{"formula": "CrFO", "sg": "Cmcm", "xc": "r2SCAN+U+rVV10", "exfoliation energy [meV/Å²]": 11.4, "exfoliation energy [meV/atom]": 22, "exfoliation energy from a better stacking [meV/Å²]": 26.4, "layer ionisation energy [eV]": 7.40, "layer electron affinity [eV]": 4.93}
{"formula": "LiBiO2", "sg": "Ibam", "xc": "r2SCAN+rVV10", "exfoliation energy [meV/Å²]": 30.3, "exfoliation energy [meV/atom]": 47, "layer ionisation energy [eV]": 5.31, "layer electron affinity [eV]": 2.33}